At the r²SCAN+rVV10 level, SrGe2 in Pnma shows a volumetric mass density of 4.85 g/cm^3, an energy above the convex hull of competing phases of 24 meV/atom and a cohesive energy (E$_{coh}$) of 3.93 eV atom⁻¹.
According to PBEsol, Sc$_{16}$Cu$_{32}$Ga$_{15}$As in Im$\bar{3}$m has a cell volume per atom of 14.2 Å³ per atom.